{"formula": "KLi2BO3", "sg": "Pnma", "case": "electrons", "xc": "HSE06+SOC", "Seebeck coefficient (1e+18 cm⁻³ doping, 300 K) [μV/K]": -423, "Seebeck coefficient (1e+19 cm⁻³ doping, 300 K) [μV/K]": -231, "Seebeck coefficient (1e+20 cm⁻³ doping, 300 K) [μV/K]": -78}
{"formula": "zeolite Li-A(BW) (LiAlSiO4·H2O)", "case": "conduction electrons", "xc": "r2SCAN+SOC", "Seebeck coefficient (1e+18 cm⁻³ doping, 300 K) [μV/K]": -408, "Seebeck coefficient (1e+19 cm⁻³ doping, 300 K) [μV/K]": -217, "Seebeck coefficient (1e+20 cm⁻³ doping, 300 K) [μV/K]": -70}
{"formula": "Ag3CrO4F", "sg": "P-43m", "case": "holes", "xc": "HSE06+SOC", "Seebeck coefficient (1e+18 cm⁻³ doping, 300 K) [μV/K]": 628, "Seebeck coefficient (1e+19 cm⁻³ doping, 300 K) [μV/K]": 430, "Seebeck coefficient (1e+20 cm⁻³ doping, 300 K) [μV/K]": 237, "Seebeck coefficient (1e+21 cm⁻³ doping, 300 K) [μV/K]": 83}
{"formula": "Zn4P6N12Se", "sg": "I-43m", "case": "electrons", "xc": "HSE06+SOC", "Seebeck coefficient (1e+18 cm⁻³ doping, 300 K) [μV/K]": -482, "Seebeck coefficient (1e+19 cm⁻³ doping, 300 K) [μV/K]": -287, "Seebeck coefficient (1e+20 cm⁻³ doping, 300 K) [μV/K]": -114, "Seebeck coefficient (1e+21 cm⁻³ doping, 300 K) [μV/K]": -52}
{"formula": "CsAl(NH2)4", "sg": "#85", "case": "conduction electrons", "xc": "r2SCAN+SOC", "Seebeck coefficient (1e+18 cm⁻³ doping, 300 K) [μV/K]": -379, "Seebeck coefficient (1e+19 cm⁻³ doping, 300 K) [μV/K]": -191, "Seebeck coefficient (1e+20 cm⁻³ doping, 300 K) [μV/K]": -57}
{"formula": "rhombohedral B4C", "sg": "R-3m", "case": "electrons", "xc": "HSE06+SOC", "Seebeck coefficient (1e+18 cm⁻³ doping, 300 K) [μV/K]": -659, "Seebeck coefficient (1e+19 cm⁻³ doping, 300 K) [μV/K]": -461, "Seebeck coefficient (1e+20 cm⁻³ doping, 300 K) [μV/K]": -266, "Seebeck coefficient (1e+21 cm⁻³ doping, 300 K) [μV/K]": -100}
{"formula": "KNaSe", "sg": "#62", "case": "mobile holes (h⁺)", "xc": "r2SCAN+SOC", "Seebeck coefficient (1e+18 cm⁻³ doping, 300 K) [μV/K]": 599, "Seebeck coefficient (1e+19 cm⁻³ doping, 300 K) [μV/K]": 402, "Seebeck coefficient (1e+20 cm⁻³ doping, 300 K) [μV/K]": 222, "Seebeck coefficient (1e+21 cm⁻³ doping, 300 K) [μV/K]": 81}
{"formula": "calcium scandate", "sg": "#62", "case": "conduction electrons", "xc": "r2SCAN+SOC", "Seebeck coefficient (1e+18 cm⁻³ doping, 300 K) [μV/K]": -510, "Seebeck coefficient (1e+19 cm⁻³ doping, 300 K) [μV/K]": -314, "Seebeck coefficient (1e+20 cm⁻³ doping, 300 K) [μV/K]": -139, "Seebeck coefficient (1e+21 cm⁻³ doping, 300 K) [μV/K]": -36}
{"formula": "LaSeF", "sg": "P-6m2", "case": "holes", "xc": "HSE06+SOC", "Seebeck coefficient (1e+18 cm⁻³ doping, 300 K) [μV/K]": 474, "Seebeck coefficient (1e+19 cm⁻³ doping, 300 K) [μV/K]": 285, "Seebeck coefficient (1e+20 cm⁻³ doping, 300 K) [μV/K]": 141, "Seebeck coefficient (1e+21 cm⁻³ doping, 300 K) [μV/K]": 46}
{"formula": "SrHf(BO3)2", "sg": "#148", "case": "mobile holes (h⁺)", "xc": "r2SCAN+SOC", "Seebeck coefficient (1e+18 cm⁻³ doping, 300 K) [μV/K]": 686, "Seebeck coefficient (1e+19 cm⁻³ doping, 300 K) [μV/K]": 488, "Seebeck coefficient (1e+20 cm⁻³ doping, 300 K) [μV/K]": 294, "Seebeck coefficient (1e+21 cm⁻³ doping, 300 K) [μV/K]": 126}
{"formula": "B20 PtAl", "sg": "#198", "case": "mobile holes (h⁺)", "xc": "HSE06+SOC", "Seebeck coefficient (1e+18 cm⁻³ doping, 300 K) [μV/K]": 17, "Seebeck coefficient (1e+19 cm⁻³ doping, 300 K) [μV/K]": 17, "Seebeck coefficient (1e+20 cm⁻³ doping, 300 K) [μV/K]": 19, "Seebeck coefficient (1e+21 cm⁻³ doping, 300 K) [μV/K]": 24}
{"formula": "LaAlWO6", "sg": "#149", "case": "conduction electrons", "xc": "HSE06+SOC", "Seebeck coefficient (1e+18 cm⁻³ doping, 300 K) [μV/K]": -528, "Seebeck coefficient (1e+19 cm⁻³ doping, 300 K) [μV/K]": -332, "Seebeck coefficient (1e+20 cm⁻³ doping, 300 K) [μV/K]": -152, "Seebeck coefficient (1e+21 cm⁻³ doping, 300 K) [μV/K]": -43}